Computed values

Li2MnSnSe4 (space group Pc)
functional: r2SCAN
magnetic moment per atom: 0.00 Bohr magnetons per atom